First-principles data

Task: estimate the DFT-r2SCAN result for HoPd2In7 intermetallic [I4/mmm, tetragonal] (remark: 4f moments left out).
Answer: magnetic moment per atom 0.00 μB/atom

Q: What does DFT-r2SCAN give for NaGaO2 [Pbca]?
A: The modulus of rigidity is 35 GPa and the Young's modulus E is 92 GPa.

Q: What does evGW0 from r2SCAN give for lithium tin bromide (LiSnBr3) [R3c, rhombohedral]?
A: The minimum direct band gap (evGW0) is 5.05 eV.

Task: estimate the DFT-r2SCAN result for the (112) surface of TaMn3Pt12 [P4/mmm].
Answer: work function Φ 4.87 eV

Q: What does r2SCAN+rVV10 give for Zr5TaC6 [C2/m]?
A: The heat of formation is -1.01 eV per atom.

Task: estimate the DFT-r2SCAN result for potassium palladium carbide (K2PdC2) [P-3m1, trigonal].
Answer: D_calc 2.91 g/cm³, decomposition energy ΔEd (compound minus competing phases) -25 meV/atom and cohesive energy Ec 4.27 eV per atom

Q: What does r2SCAN+rVV10 give for ordered GeTe0.2Se0.8 [Cm, monoclinic]?
A: The heat of formation is -0.15 eV per atom.

Task: estimate the DFT-r2SCAN result for the (100) face of Cu3AsS4 [P-43m, cubic] (slab: large).
Answer: energy of chlorine adsorption with the regularized-restored SCAN (r²SCAN) functional 0.08 eV

Q: What does r2SCANh give for Zn12TiSi5O24 [P1]?
A: The calculated minimum direct band gap is 4.50 eV, the D_calc is 4.27 g/cm³ and the decomposition energy ΔEd (compound minus competing phases) is 10 meV/atom.

Task: estimate the the study of doping limits (r2SCAN+rVV10, against HSE06's band edges) result for CsTmCdTe3 [Cmcm].
Answer: depth of the n-type pinning level below the bottom of the conduction band 0.46 eV and p-type doping limit above the VBM -0.29 eV

Q: What does r2SCANh give for Ti(CO3)2 [P21/c]?
A: The calculated minimum direct band gap is 3.29 eV, the D_calc is 2.68 g/cm³ and the decomposition energy ΔEd (compound minus competing phases) is 39 meV/atom.

Q: What does r2SCAN+rVV10 give for MoCd11As24 [P2]?
A: The magnetic moment per atom is 0.00 μB/atom.

Q: What does r2SCAN+U give for zinc cobalt aluminum oxide (ZnCoAl4O8) [F-43m, cubic]?
A: The max. atomic moment is 2.49 Bohr magnetons, the μ_0M_s is 0.00 T and the energy gain of the FM state over the most stable alternative spin configuration is -3 meV per magnetic atom.

Task: estimate the DFT-r2SCAN result for zirconium cobalt silicide (ZrCoSi) [Pnma, orthorhombic] (remark: the magnetic order is undecided).
Answer: magnetic moment per atom 0.27 μB/atom

Task: estimate the DFT-r2SCAN result for Cs2Au3Sn2 [P21/c].
Answer: mean atomic volume 35.6 Å^3/atom

Task: estimate the r2SCAN+U result for strontium copper gallium oxide (Sr7Cu16GaO24) [P1, triclinic].
Answer: magnetic moment per atom 0.00 μB/atom

Q: What does r2SCAN+rVV10 give for Sc4SbTe3 [I4/mmm]?
A: The mean atomic volume is 25.2 Å^3/atom.

Task: estimate the DFT-r2SCAN result for manganese nickel platinum antimonide (Mn2NiPtSb2) [I-42d, tetragonal].
Answer: heat of formation -0.48 eV per atom

Q: What does DFT-r2SCAN give for Zr3Te2S4 [P3m1, trigonal]?
A: The modulus of rigidity is 16 GPa and the Young's modulus E is 39 GPa.

Task: estimate the DD-r2SCANH with spin-orbit coupling result for Pb6GeO8 [F-43m, cubic].
Answer: smallest vertical gap relative to the band gap Eg, both from DD-r2SCANH 0.16 eV

Q: What does DFT-r2SCAN give for the (102) surface of BaPd2SnSb [P21/m]?
A: The work function Φ is 3.68 eV.

Q: What does DFT-r2SCAN give for Hf6Co7Ga16 intermetallic [Fm-3m, cubic]?
A: The D_calc is 10.19 g/cm³, the decomposition energy ΔEd (compound minus competing phases) is 60 meV/atom, the cohesive energy Ec is 4.39 eV per atom and the total DOS at the Fermi energy is 0.60 per eV per atom.

Q: What does DFT-r2SCAN give for thortveitite-type ytterbium disilicate (remark: the magnetic order is undecided)?
A: The magnetic moment per atom is 0.00 μB/atom.

Q: What does DFT-r2SCAN give for a neutral oxygen monovacancy in barium tantalum oxide (Ba2Ta2O7) [Cmcm, orthorhombic] (at the O-rich extreme)?
A: The formation enthalpy is 5.91 eV.